Simulation summary

compound, symmetry, system, functional, remark, result, lab value
Co2Ag2Al3, Cm, "(010) surface, 5.7 Å film", PBE, -, density of states within about 0.2 eV of the Fermi level 0.950 states/eV per atom, -
orthorhombic TiNbSi4 (110) surface, No. 22, t_film = 8.4 Å, LDA, -, work function 4.44 eV, -
rhombohedral InGa4As4Sb, No. 160, -, PBEsol, -, shear modulus (Hill average) 33.75 GPa; Young's modulus (Hill average) 85.50 GPa; elastic constant C11 109.7 GPa; elastic constant C12 39.78 GPa; elastic constant C13 32.02 GPa; elastic constant C33 123.2 GPa, -
trigonal B2NP (11-20) surface, No. 156, t_film = 4.3 Å, HSE06, -, calculated band gap 1.08 eV, -
PtCoO2 delafossite, -, "copper substituting for cobalt (Cu_Co), 14.3% Cu doping", PBE, -, density of states within about 0.4 eV of the Fermi level 0.370 states/eV per atom; spin polarisation near the Fermi level -16.75 %; largest spin moment on one atom 0.649 μB, -
hexagonal gallium monosulfide (GaS), No. 187, "sheet, 1L", PBE+D3(BJ), -, cleavage energy 0.30 J/m2, -
FeB-type titanium monoboride (010) surface, -, t_film = 9.1 Å, PBE, doubtful: it includes the strain energy of another functional's geometry, surface energy 3.15 J/m2, -
trigonal ZrSnS2Se2, No. 156, "bromine substituting for sulfur (Br_S) (next to 3 Sn), 1/8 substitution", HSE06, doubtful, net spin moment of the cell 0.500 μB; largest spin moment on one atom 0.052 μB, -
lithium metaniobate (LiNbO3), -, "(0001) film, roughly 9 Å in thickness, outermost Li sites occupied by K", PW91, -, electron affinity 0.69 eV, -
SrBi2O4, C2/m, "sheet, 1 layer", PBE+D3(BJ), -, ionization potential 4.66 eV, -
tetragonal Pt5Rh3, No. 139, -, PBE, -, density of states within about 0.4 eV of the Fermi level 1.552 states/eV per atom, -
chalcopyrite copper indium selenide (110) surface, No. 122, t_film = 6.1 Å, PBE, -, calculated smallest direct gap 1.055 eV, "bulk CuInSe2 (chalcopyrite, I-42d): band gap 1.02 eV (approximate)"